ordered Ta0.5Nb0.5N in No. 44, (100) face, 8.9 Å thick film by DFT (PBE) -> avg. NN distance r_NN 2.158 Å, vertical distance between the film's topmost and bottommost nuclei 7.246 Å, shortest interatomic distance d_min 2.050 Å